r²SCAN gives Cs2RbAlH6 (Fm-3m, #225) a mean atomic volume of 18 Å^3/atom. r2SCAN+rVV10 gives Bi4MnTe7 (C2/m) a mean atomic volume of 34 Å^3/atom.